| Formula | Symmetry | System | Functional | Result |
|---|---|---|---|---|
| GeInSbSe4 | - | sheet, on the lattice of GeBiSbSe4 | rev-vdW-DF2 | average nearest-neighbor distance ⟨d$_{NN}$⟩ 2.751 Å; distance between the outermost atomic planes 10.08 Å; average In-site bond length (6 nearest neighbors) 2.822 Å |
| RbPb2I5 | I4/mcm | - | PBE+D3(BJ) | volume per atom 38.9 Å³ per atom |